[optB86b-vdW] an 8-layer stack of BN in Ab Bc Ca Ab Bc Ca Ab Bc stacking, sites lettered from the bottom, anions in capitals (remark: not checked against measurements): mean electrostatic potential at the atomic positions in layer 8 referenced to that in layer 7 (bottom layer counted first) = 118.0 mV